First-principles data

TPSS gives BiSb7S12 [Pm] (remark: doubtful: it includes the strain energy of another functional's geometry) an energy of mixing from Sb2S3 and Bi2S3 in the Pnma structure of 2.669 meV/atom.